orthorhombic ZrTi$_{3}$Si$_{8}$ [Amm2, orthorhombic] by r2SCAN => formation energy per atom -0.56 eV per atom
tetragonal KScHf$_{2}$O$_{6}$ [P4/mmm, tetragonal] by LDA (remark: doubtful: it includes the strain energy of another functional's geometry) => formation energy per atom -3.38 eV per atom